Computed values

r²SCAN+rVV10 predicts that Rb₂TeSeS [No. 9] has a net magnetic moment of 0.0 μB/atom.